Calculated properties

crystal & system & method & remark & lowest segregation energy relative to an interstitial site in bulk NiAl (negative = favored) [eV] \\
\hline
N interstitial at the Σ3 (111)[1-10] symmetric tilt grain boundary in CsCl-type NiAl & one solute atom per 0.57 nm² & DFT (r2SCAN) & not checked against measurements & -1.22 \\